| compound | space group | system | method | computed lowest direct bandgap [eV] |
|---|---|---|---|---|
| monoclinic GaScIn<sub>2</sub>N<sub>4</sub> | No. 8 | -2% equibiaxial strain in (100) | DD-r²SCANH | 3.039 |